amorphous SiO2 with 4.1 OH per nm², reaction O-[C8H11O2Si]* + HfCl4 → O-HfCl3* + [C8H11O2Si]Cl at a full inhibitor layer of trimethoxy(phenyl)silane (bound by SiPh(OMe)3 + H* → SiC8H11O2* + CH4O; 2.1 per nm²), 1.45 nm² cell by r2SCAN+rVV10 (remark: one patch of a glass that a learned potential made; the slab has a lower form) => Bader charge on the reacting O atom in the transition state -1.57 e, Bader charge on the reacting Si atom in the transition state 3.14 e, Bader charge on the reacting Hf atom in the transition state 2.48 e, Bader charge on the reacting Cl atom in the transition state -0.73 e